Computed values

| compound | symmetry | method | ΔE$_{f}$ [eV per atom] |
|---|---|---|---|
| rhombohedral Mn$_{2}$TiIrO$_{6}$ | No. 146 | r²SCAN+U | -2.07 |